compound & symmetry & functional & theoretical bandgap [eV] \\
\hline
Hf$_{2}$Nb$_{2}$Se$_{3}$STe$_{4}$ & P1 & PBEsol+DMFT & 0.00 \\